Compound; Space group; System; observed; Theory; Remark; Result
LaCuSnTe; P4/nmm; (103) surface; -; DFT-PBEsol; -; E_surf 0.62 J/m^2
Li2Cd3GeTe3Se2S (110) surface; P1; -; -; r2SCAN+rVV10; -; E_surf 0.42 J/m^2
HgWSe2; P-6m2; -; -; HSE06+D3; -; atomic volume 21.1 Å³/atom
SiC (silicon carbide); Pbca; (010) surface; SiC (phase not stated): mean surface energy = 2.8 J/m² (ceramic); DFT-r2SCAN; -; E_surf 2.72 J/m^2
K4Ca(CN2)3; R-3m; -; -; DFT-HSE06; -; calculated band gap 4.46 eV
Ca3Hf2O7; Cmc2_1; -; -; DFT-HSE06; -; calculated band gap 6.16 eV
CuTiO3 (copper titanate); P1; -; -; r2SCAN+U; -; "volumetric mass density 5.21 g/cm3; energy relative to competing phases 83 meV per atom"
Li2CuVSe2S2; Cmm2; temperature: 300; -; Boltzmann equation in the hybrid HSE06; -; "direction-averaged lattice thermal conductivity κ_lat at 300 K from the HSE06 phonon BTE 4.49 W/(m·K); HSE06-BTE phonon thermal conductivity at 300 K, minimised over all directions 2.49 W/(m·K); max/min LTC anisotropy at 300 K (DFT-HSE06 + BTE) 3.27; average phonon linewidth-to-frequency ratio at 300 K from the Boltzmann transport equation with HSE06 2.58 %; κC/(κP + κC) at 300 K (phonon BTE, HSE06) 1.48 %"
Ru7IrO16; Immm; -; -; DFT-r2SCAN; -; "shear modulus G 108 GPa; E-modulus 286 GPa"
CdBeTe2; P-4m2; -; -; r2SCAN with spin-orbit coupling; -; "VB-edge spin splitting Δv from r2SCAN 0.000 meV; linear-in-k spin-splitting parameter of the valence band edge from r²SCAN 0.07 eV Å; Rashba contribution to the spin texture at the valence band edge (r2SCAN) 0.00 %; r2SCAN spin splitting at the conduction band minimum 0.000 meV; linear spin-splitting coefficient at the conduction band minimum (r2SCAN) 0.18 eV Å"
Li4CoGa2; R-3m; without spin polarization; -; DFT-r2SCAN; -; K0 42 GPa
BaCu6O4; P21/c; temperature: 300; -; Boltzmann equation in PET-MAD, on a structure that the potential relaxed and DFT didn't; -; "fractional four-phonon scattering rate Γ4/Γ_tot of heat-carrying phonons at 300 K from the Boltzmann transport equation (BTE) using an ML interatomic potential 16.4 %; phonon MFP at 50% of cumulative κL at 300 K from the Boltzmann transport equation with an MLIP 8.1 nm; lattice thermal conductivity κa at 300 K (Boltzmann transport, ML potential) 0.89 W/(m·K); MLIP-based phonon thermal conductivity in the b direction at 300 K from Boltzmann transport theory 0.78 W/(m·K); MLIP-based BTE lattice thermal conductivity along c at 300 K 0.83 W/(m·K)"
MoZnAs2; R3m; -; -; DFT-HSE06; -; calculated band gap 0.30 eV
Li3NiIr5Zn; Cm; (113) surface, no spin; -; DFT-PBEsol; -; E_surf 2.05 J/m^2
Cu2HgSnSe4; P-42_1m; -; -; r2SCAN+rVV10; -; net magnetic moment μ 0.00 μB per atom
Be2Al2O5; Cm; -; -; DD-r2SCANH; -; calculated band gap 9.16 eV
La3YSn4O14; R-3m; temperature: 300; -; DFT-r2SCAN; -; κph ∥ c (300 K, BTE, r2SCAN) 1.93 W/(m·K)
ZnSi2PN5; Cmc2_1; -; -; DFT-r2SCAN; -; atomic volume 10.5 Å³/atom
Hf2CSe; P6_3/mmc; -; -; DFT-r2SCAN; -; "volumetric mass density 11.73 g/cm3; energy relative to competing phases -99 meV per atom; cohesive energy 7.02 eV/atom; DOS(EF) 0.15 per eV per atom"
SiS2 (silicon disulfide); I-42d; (112) surface; -; DFT-r2SCAN; may be polar; E_surf 0.49 J/m^2
HgZn3; Pm-3m; -; -; DFT-r2SCAN; -; net magnetic moment μ 0.00 μB per atom
Cd2ZnGaSi2As5S; P1; -; -; HSEsol; -; "calculated energy gap including spin-orbit interaction 1.86 eV; energy relative to competing phases 27 meV per atom"
HfTaAl6 (116) surface; I4mm; -; -; DFT-r2SCAN; -; E_surf 1.58 J/m^2
NaGaO2 (sodium gallate); R-3m; temperature: 300; -; Boltzmann equation in PET-MAD, on a structure that the potential relaxed and DFT didn't; -; "mean lattice thermal conductivity κL at 300 K (BTE, machine learning potential) 12.52 W/(m·K); highest principal lattice thermal conductivity at 300 K from the Peierls–Boltzmann equation with a machine-learned force field 14.79 W/(m·K); smallest eigenvalue of κ_lat (ML potential, phonon BTE, T = 300 K) 7.97 W/(m·K); ratio of largest to smallest principal lattice thermal conductivity at 300 K from the phonon Boltzmann equation with a machine-learnt potential 1.86; MLIP-BTE average κ_lat at 300 K with no isotope scattering 12.59 W/(m·K); average phonon linewidth-to-frequency ratio at 300 K from the Boltzmann transport equation with a machine-learned interatomic potential 2.45 %"
Ca7Pb6La2Ge6Si3O34; P-6; -; -; DFT-r2SCAN; -; r2SCAN electronic dielectric constant 3.56
Cd4Ge3SiAs8; P-4; -; -; r2SCAN+rVV10; -; "volumetric mass density 5.46 g/cm3; energy relative to competing phases 0 meV per atom; cohesive energy 3.07 eV/atom"
Na2MgSi; P6_3/mmc; -; -; r2SCAN+rVV10; -; K0 32 GPa
Ag2SiO3 (silver metasilicate); P2_1/c; -; -; DFT-r2SCAN; -; "shear modulus G 17 GPa; E-modulus 47 GPa"
BaSn2Sb2; R-3m; -; -; r2SCAN+rVV10; -; ΔHf -0.54 eV/atom
TlHg2Cl5 (201) surface; P2_1/m; -; -; r2SCAN+rVV10; -; E_surf 0.26 J/m^2
Pt5ZnAs; P4/mmm; -; -; DFT-r2SCAN; -; "ρλ 15.0 10⁻¹⁶ Ω m²; minimum ρλ over the transport axes 14.8 10⁻¹⁶ Ω m²; resistivity–mean free path product along the least favorable axis 15.4 10⁻¹⁶ Ω m²; current spin polarization P (majority minus minority) 0.00 %"
IrGa2; Fm-3m; -; -; r2SCAN+rVV10; -; K0 158 GPa